Computed values

We ran r2SCAN+rVV10 on one O2 molecule on free-standing pristine graphene (physisorbed) and found that its distance of its centre of mass from the sheet's mid-plane is 3.08 Å, its acute angle between the molecule's axis and the sheet's normal is 89 degrees, its Bader charge of the molecule is -0.02 e, its shortest distance from the molecule's O to the sheet's C is 3.20 Å, its O-O bond length in the molecule is 1.225 Å and its largest displacement of an atom of the sheet is 0.02 Å.